Calculated properties

CH3C(CH2)CH3/Rh(111) by rev-vdW-DF2 -> change in zero-point vibrational energy (ZPVE) upon adsorption -0.04 eV, Bader net charge Q_ads -0.09 e, work function change upon adsorption at one adsorbate per 1.01 nm² -0.85 eV, largest harmonic frequency of the adsorbed species 2971 cm⁻¹
gas-phase reaction SnCl4 → SnCl3 + Cl by CCSD(T)//PBE0-D3(BJ) -> BDE at 298 K 346.0 kJ mol⁻¹